First-principles data

formula  case  functional  remark  result
aqueous-phase oxidation of Cd(OH)(H$_2$O)$_2$-TeH (a model cluster for CdTe) with Br$_2$ at the Cd-Te bond  3 additional explicit water molecules, 1 M etchant, stepwise oxidation  r2SCAN-D4/SMD//B3LYP-D4  this method missed its lab check; no saddle was found, so a constrained structure stands in for it; in ωB97M-V/SMD it lies below a neighboring minimum, so is no barrier from that side; a structure keeps a stray imaginary mode; includes the metal's uptake of water; the metal may hold too few waters  free energy of the second transition state (Br–Br bond breaking) with respect to the isolated reactants at 25 °C -94.7 kJ mol⁻¹
hydrolytic cleavage of the indium–phosphorus bond of the InP model compound In(OH)$_2$(H$_2$O)-PH$_2$ by H$_3$O⁺ in aqueous acid  without additional explicit water molecules, etchant 1 mol L⁻¹, hydrolysis route  LC-ωPBE-D3(BJ)/SMD//B3LYP-D4  this method missed its lab check; in ωB97M-V/SMD it lies below a neighboring minimum, so is no barrier from that side; includes the metal's uptake of water; the metal may hold too few waters; with so few waters the separated reactants lie too high, so the etchant seems too reactive  Gibbs free energy of TS2 (In–P bond cleavage) relative to the separated reactants at 25 °C -31.8 kJ mol⁻¹
aqueous-phase OH⁻ attack cleaving the B–O linkage of a B(OH)$_2$-OSi(OH)$_3$ cluster representing borosilicate glass  plus 2 explicit H2O, etchant conc. 1 M, proceeding associatively  r2SCAN-D4/SMD//B3LYP-D4  this method missed its lab check; in ωB97M-V/SMD it lies below a neighboring minimum, so is no barrier from that side  Gibbs energy ΔG at 25 °C of transition state 2 (2 hydrogen transfers) referenced to infinitely separated reactants -9.7 kJ mol⁻¹
Si-H bond of Si(SiH$_3$)(OH)$_2$-H, a model cluster for silicon, oxidized by aqueous H$_2$O$_2$ in the presence of F⁻  microsolvated by 3 additional waters, 1 M etchant with its components preassociated, oxidation via a stepwise route  ωB97M-V/C-PCM//B3LYP-D4  this method missed its lab check; probably too high, as this functional overestimates saddles with a long O-O bond  G(TS2) − G(separated reactants), H–O forming, Si–H breaking, O–O breaking, 2 H transfers, 25 °C 98.7 kJ mol⁻¹
the aqueous cleavage of the Ga-P bond of Ga(OH)2(H2O)-PH2 (a cluster model of GaP) by water  6 further explicit waters, in pure water, hydrolysis  r2SCAN-D4/SMD//B3LYP-D4  this method missed its lab check; in ωB97M-V/SMD it lies below a neighboring minimum, so is no barrier from that side; includes the metal's uptake of water; the metal may hold too few waters  Gibbs free energy of TS2 (Ga–P bond cleavage) relative to the separated reactants at 25 °C -14.1 kJ mol⁻¹
H$_3$PO$_4$-promoted aqueous-phase hydrolysis of the Si-Ge linkage in the SiH$_3$-GeH$_3$ cluster representing SiGe  3 extra explicit H2O, [etchant] = 1 M, direct route, no adduct  PBE0-D3(BJ)/SMD//B3LYP-D4  this method missed its lab check; in ωB97M-V/SMD it lies below a neighboring minimum, so is no barrier from that side  Gibbs energy ΔG at 25 °C of transition state 2 (2 hydrogen transfers) referenced to infinitely separated reactants 99.9 kJ mol⁻¹
Si–O bond cleavage in Si(OSiH$_3$)$_2$F-OSiH$_3$ (a cluster model of SiO$_2$) by F⁻ in aqueous solution  plus 3 explicit H2O, etchant conc. 1 M, proceeding associatively  ωB97M-V/C-PCM//B3LYP-D4  this method missed its lab check; no saddle was found, so a constrained structure stands in for it  Gibbs free energy of TS2 (Si–O bond cleavage) relative to the separated reactants at 25 °C 74.7 kJ mol⁻¹
W–O bond cleavage in WO$_2$(OH)-OWO$_2$OH (a cluster model of WO$_3$) by H$_3$PO$_4$ in aqueous solution  6 additional explicit H₂O, etchant at 1 mol L⁻¹, path starting with binding of the new group at the metal center  LC-ωPBE-D3(BJ)/SMD//B3LYP-D4  this method missed its lab check; the vibrations don't confirm a saddle; includes the metal's uptake of water; the metal may hold too few waters; forms with a further bridge, which can be much lower, were left out  Gibbs free energy of TS2 (W–O bond cleavage) relative to the separated reactants at 25 °C -27.5 kJ mol⁻¹
the aqueous cleavage of the Zn-O bond of Zn(OH)(H2O)2-OZn(OH)(H2O)2 (a cluster model of an oxide of In, Ga, Zn or Sn, such as IGZO or ITO) by NH2OH (by its O)  3 further explicit waters, etchant at 1 mol/L, a path on which the metal first binds the new group  LC-ωPBE-D3(BJ)/SMD//B3LYP-D4  this method missed its lab check; includes the metal's uptake of water; the metal may hold too few waters; forms with a further bridge, which can be much lower, were left out  Gibbs free energy of TS2 (Zn–O bond cleavage) relative to the separated reactants at 25 °C 22.0 kJ mol⁻¹; ΔG$_{PC}$ relative to isolated reactants (T = 25 °C) 5.9 kJ mol⁻¹
NH$_3$-assisted reaction of H2O with Si(SiH$_3$)$_2$(OH)-H (Si cluster model) that breaks the Si–H bond in aqueous solution  plus 3 explicit H2O, etchant conc. 1 M, proceeding associatively  LC-ωPBE-D3(BJ)/SMD//B3LYP-D4  this method missed its lab check; no saddle was found, so a constrained structure stands in for it  Gibbs free energy of TS2 (Si–H bond cleavage) relative to the separated reactants at 25 °C 73.2 kJ mol⁻¹
aqueous cleavage of the Si-O bond of Si(C(CH$_3$)$_3$)(OH)$_2$-OSiH$_3$ (a cluster model of a low-k film or a silane's monolayer) by HF  plus 3 explicit H2O, etchant conc. 1 M, proceeding associatively  LC-ωPBE-D3(BJ)/SMD//B3LYP-D4  this method missed its lab check; in ωB97M-V/SMD it lies below a neighboring minimum, so is no barrier from that side  Gibbs free energy of the second transition state (H transfer) relative to the separated reactants at 25 °C 66.4 kJ mol⁻¹; ΔG(separated reactants → Si-O cleavage TS3) at 25 °C 64.3 kJ mol⁻¹
aqueous oxidation of the Si-Sb bond of SiH2(OH)-SbH2 (a cluster model of antimony-doped silicon) by H2O2 with NH3  microsolvated by 3 additional waters, 1 M etchant with its components preassociated, oxidation via a stepwise route  ωB97M-V/C-PCM//B3LYP-D4  this method missed its lab check; in ωB97M-V/SMD it lies below a neighboring minimum, so is no barrier from that side  Gibbs free energy of TS2 (Si–Sb bond cleavage) relative to the separated reactants at 25 °C 18.8 kJ mol⁻¹